First-principles data

* low-density amorphous InGaZnO4 (5.53 g/cm³), Zn atom (bonded to 4 O; 2.99 Å from the defect) at an O vacancy holding one H (charge +1; as H on metal; the missing O was bonded to 2 In and 1 Zn; nearest metals In at 1.9 Å, In at 2.0 Å, In at 3.2 Å, Zn at 3.4 Å and In at 3.4 Å): r²SCAN (remark: not checked against measurements; a learned potential made the glass; includes a lasting rearrangement of the glass; without the cell's charged background, about 0.2 eV higher per unit of positive charge; with the core hole its sign may differ) ΔEB(Zn 1s, initial state) with respect to the pristine-film Zn average -0.19 eV, ΔEB(Zn 1s, initial state) with respect to the same site in the defect-free cell -0.33 eV